According to r2SCAN + SOC, Zn4B6O12Te (space group I-43m) has a valence-band split-off energy of 0.36 eV, a spin-orbit-induced spin splitting in the valence band of 0.00 meV and a SOC-induced conduction-band spin splitting of 0.00 meV.
At the r2SCAN + SOC level, Li4SeS (space group P4/mmm) shows a valence-band split-off energy of 0.26 eV, a spin-orbit-induced spin splitting in the valence band of 0.00 meV, a linear-in-k valence-band spin-splitting parameter of 0.00 eV Å, a SOC-induced conduction-band spin splitting of 0.00 meV and a CB spin-splitting coefficient α of 0.00 eV Å.
At the r2SCAN + SOC level, CaPo (space group Fm-3m) shows a valence-band split-off energy of 2.73 eV, a spin-orbit-induced spin splitting in the valence band of 0.00 meV, a linear-in-k valence-band spin-splitting parameter of 0.00 eV Å, a SOC-induced conduction-band spin splitting of 0.00 meV and a CB spin-splitting coefficient α of 0.00 eV Å.
At the r2SCAN + SOC level, Cu2O (space group Fd-3m) shows a valence-band split-off energy of 0.12 eV, a spin-orbit-induced spin splitting in the valence band of 0.00 meV, a linear-in-k valence-band spin-splitting parameter of 0.00 eV Å, a SOC-induced conduction-band spin splitting of 0.00 meV and a CB spin-splitting coefficient α of 0.00 eV Å.
According to r2SCAN + SOC, Ag2ICl (space group I-42d) has a valence-band split-off energy of 0.28 eV, a spin-orbit-induced spin splitting in the valence band of 0.00 meV, a linear-in-k valence-band spin-splitting parameter of 0.07 eV Å and a SOC-induced conduction-band spin splitting of 0.00 meV.
At the r2SCAN + SOC level, Sr3GeO (space group Imma) shows a valence-band split-off energy of 0.14 eV, a spin-orbit-induced spin splitting in the valence band of 0.00 meV, a linear-in-k valence-band spin-splitting parameter of 0.00 eV Å, a SOC-induced conduction-band spin splitting of 0.00 meV and a CB spin-splitting coefficient α of 0.00 eV Å.
At the r2SCAN + SOC level, vacancy-ordered double perovskite PdRb2Br6 (space group Fm-3m) shows a valence-band split-off energy of 0.28 eV, a spin-orbit-induced spin splitting in the valence band of 0.00 meV, a linear-in-k valence-band spin-splitting parameter of 0.00 eV Å, a SOC-induced conduction-band spin splitting of 0.00 meV and a CB spin-splitting coefficient α of 0.00 eV Å.
At the r2SCAN + SOC level, Na10Se4S (space group I4/m) shows a valence-band split-off energy of 0.30 eV, a spin-orbit-induced spin splitting in the valence band of 0.00 meV, a linear-in-k valence-band spin-splitting parameter of 0.00 eV Å, a SOC-induced conduction-band spin splitting of 0.00 meV and a CB spin-splitting coefficient α of 0.00 eV Å.
According to r2SCAN + SOC, SrRa2S3 (space group P-3m1) has a valence-band split-off energy of 0.20 eV, a spin-orbit-induced spin splitting in the valence band of 0.00 meV, a linear-in-k valence-band spin-splitting parameter of 0.00 eV Å, a SOC-induced conduction-band spin splitting of 0.00 meV and a CB spin-splitting coefficient α of 0.00 eV Å.
According to r2SCAN + SOC, BaSrHfSnO6 (space group F-43m) has a valence-band split-off energy of 0.018 eV, a spin-orbit-induced spin splitting in the valence band of 0.00 meV and a SOC-induced conduction-band spin splitting of 0.00 meV.
At the r2SCAN + SOC level, RaHfS3 (space group Pm-3m) shows a valence-band split-off energy of 0.046 eV, a spin-orbit-induced spin splitting in the valence band of 0.00 meV, a linear-in-k valence-band spin-splitting parameter of 0.00 eV Å, a split-off gap in the conduction band of 0.23 eV and a SOC-induced conduction-band spin splitting of 0.00 meV.
According to r2SCAN + SOC, Li8NaNSe3 (space group Pm-3m) has a valence-band split-off energy of 0.15 eV, a spin-orbit-induced spin splitting in the valence band of 0.00 meV, a linear-in-k valence-band spin-splitting parameter of 0.00 eV Å, a SOC-induced conduction-band spin splitting of 0.00 meV and a CB spin-splitting coefficient α of 0.00 eV Å.
At the r2SCAN + SOC level, half-Heusler ZrIrAs (space group F-43m) shows a valence-band split-off energy of 0.66 eV, a spin-orbit-induced spin splitting in the valence band of 0.00 meV and a SOC-induced conduction-band spin splitting of 0.00 meV.
According to r2SCAN + SOC, Hf6CoBr15 (space group Im-3m) has a valence-band split-off energy of 0.11 eV, a spin-orbit-induced spin splitting in the valence band of 0.00 meV, a linear-in-k valence-band spin-splitting parameter of 0.00 eV Å, a split-off gap in the conduction band of 0.027 eV and a SOC-induced conduction-band spin splitting of 0.00 meV.
According to r2SCAN + SOC, InAgTeSe (space group I2_12_12_1) has a valence-band split-off energy of 0.45 eV, a spin-orbit-induced spin splitting in the valence band of 13 meV, a linear-in-k valence-band spin-splitting parameter of 0.24 eV Å, a SOC-induced conduction-band spin splitting of 0.00 meV and a CB spin-splitting coefficient α of 0.11 eV Å.
At the r2SCAN + SOC level, GaInHgTe4 (space group I-4) shows a valence-band split-off energy of 0.81 eV, a spin-orbit-induced spin splitting in the valence band of 0.00 meV, a linear-in-k valence-band spin-splitting parameter of 0.11 eV Å, a SOC-induced conduction-band spin splitting of 0.00 meV and a CB spin-splitting coefficient α of 0.24 eV Å.
At the r2SCAN + SOC level, CaSr2TeO6 (space group Fm-3m) shows a valence-band split-off energy of 0.018 eV, a spin-orbit-induced spin splitting in the valence band of 0.00 meV, a linear-in-k valence-band spin-splitting parameter of 0.00 eV Å, a SOC-induced conduction-band spin splitting of 0.00 meV and a CB spin-splitting coefficient α of 0.00 eV Å.
At the r2SCAN + SOC level, VTlK2Te4 (space group I-42m) shows a valence-band split-off energy of 0.38 eV, a spin-orbit-induced spin splitting in the valence band of 0.00 meV, a linear-in-k valence-band spin-splitting parameter of 0.11 eV Å and a SOC-induced conduction-band spin splitting of 0.00 meV.
According to r2SCAN + SOC, Ca3SrS4 (space group P4/mmm) has a valence-band split-off energy of 0.096 eV, a spin-orbit-induced spin splitting in the valence band of 0.00 meV, a linear-in-k valence-band spin-splitting parameter of 0.00 eV Å, a SOC-induced conduction-band spin splitting of 0.00 meV and a CB spin-splitting coefficient α of 0.00 eV Å.
At the r2SCAN + SOC level, SnMg2SiP4 (space group I-4) shows a valence-band split-off energy of 0.069 eV, a spin-orbit-induced spin splitting in the valence band of 0.00 meV and a SOC-induced conduction-band spin splitting of 0.00 meV.
According to r2SCAN + SOC, cubic SnSrO3 (space group Pm-3m) has a valence-band split-off energy of 0.018 eV, a spin-orbit-induced spin splitting in the valence band of 0.00 meV, a linear-in-k valence-band spin-splitting parameter of 0.00 eV Å, a SOC-induced conduction-band spin splitting of 0.00 meV and a CB spin-splitting coefficient α of 0.00 eV Å.
At the r2SCAN + SOC level, TiCu4Te4 (space group I-42m) shows a valence-band split-off energy of 0.16 eV, a spin-orbit-induced spin splitting in the valence band of 150 meV, a linear-in-k valence-band spin-splitting parameter of 1.3 eV Å and a SOC-induced conduction-band spin splitting of 12 meV.
According to r2SCAN + SOC, Li2KAsSe4 (space group I-42m) has a valence-band split-off energy of 0.21 eV, a spin-orbit-induced spin splitting in the valence band of 13 meV, a linear-in-k valence-band spin-splitting parameter of 0.25 eV Å and a SOC-induced conduction-band spin splitting of 0.00 meV.
At the r2SCAN + SOC level, TiFeIrAl (space group F-43m) shows a valence-band split-off energy of 0.14 eV, a spin-orbit-induced spin splitting in the valence band of 14 meV, a SOC-induced conduction-band spin splitting of 0.00 meV and a CB spin-splitting coefficient α of 0.11 eV Å.
At the r2SCAN + SOC level, CaLaCoO4 (space group I4mm) shows a valence-band split-off energy of 0.060 eV, a spin-orbit-induced spin splitting in the valence band of 8 meV and a SOC-induced conduction-band spin splitting of 0.00 meV.
According to r2SCAN + SOC, CdNaRbTe2 (space group I-4m2) has a valence-band split-off energy of 0.74 eV, a spin-orbit-induced spin splitting in the valence band of 7 meV, a linear-in-k valence-band spin-splitting parameter of 0.14 eV Å, a SOC-induced conduction-band spin splitting of 0.00 meV and a CB spin-splitting coefficient α of 0.24 eV Å.
According to r2SCAN + SOC, KCs3F4 (space group Cmmm) has a valence-band split-off energy of 0.21 eV, a spin-orbit-induced spin splitting in the valence band of 0.00 meV, a linear-in-k valence-band spin-splitting parameter of 0.00 eV Å, a SOC-induced conduction-band spin splitting of 0.00 meV and a CB spin-splitting coefficient α of 0.00 eV Å.
According to r2SCAN + SOC, Ti4Cd3SrO12 (space group Im-3) has a valence-band split-off energy of 0.023 eV, a spin-orbit-induced spin splitting in the valence band of 0.00 meV, a linear-in-k valence-band spin-splitting parameter of 0.00 eV Å, a SOC-induced conduction-band spin splitting of 0.00 meV and a CB spin-splitting coefficient α of 0.00 eV Å.
According to r2SCAN + SOC, Li3SbSe4 (space group I-42m) has a valence-band split-off energy of 0.38 eV, a spin-orbit-induced spin splitting in the valence band of 0.00 meV, a SOC-induced conduction-band spin splitting of 0.00 meV and a CB spin-splitting coefficient α of 0.12 eV Å.
According to r2SCAN + SOC, CdNaFrSe2 (space group I-4m2) has a valence-band split-off energy of 0.44 eV, a spin-orbit-induced spin splitting in the valence band of 0.00 meV, a SOC-induced conduction-band spin splitting of 0.00 meV and a CB spin-splitting coefficient α of 0.06 eV Å.
According to r2SCAN + SOC, CdCa2As2 (space group Cmc2_1) has a valence-band split-off energy of 0.24 eV, a spin-orbit-induced spin splitting in the valence band of 0.00 meV, a linear-in-k valence-band spin-splitting parameter of 0.15 eV Å and a SOC-induced conduction-band spin splitting of 0.00 meV.
According to r2SCAN + SOC, Mg2CaRb3Br9 (space group P-3m1) has a valence-band split-off energy of 0.28 eV, a spin-orbit-induced spin splitting in the valence band of 0.00 meV, a linear-in-k valence-band spin-splitting parameter of 0.00 eV Å, a SOC-induced conduction-band spin splitting of 0.00 meV and a CB spin-splitting coefficient α of 0.00 eV Å.